Calculated properties

MACE-MPA-0 (machine-learned potential) run on L12 TaRh3 in Pm-3m, Pt_Ta, 1 of 8 replaced finished: substitution energy = 2.8 eV
TM run on trigonal Ag1 Al5 in P-3m1, Ni_Al (site 1 of 3), 1 of 20 replaced (remark: doubtful: it includes the strain energy of another functional's geometry) finished: substitution energy = -0.8 eV
PET-OMAD-S (machine-learned potential) run on monoclinic Au6 Ti1 Zr1 in C2/m, Na_Zr, 1 of 4 replaced finished: substitution energy = 1.5 eV
r2SCAN meta-GGA run on rhombohedral C4 Hf3 N1 Zr2 in R-3m, S_N, 1 of 4 replaced finished: substitution energy = 1.7 eV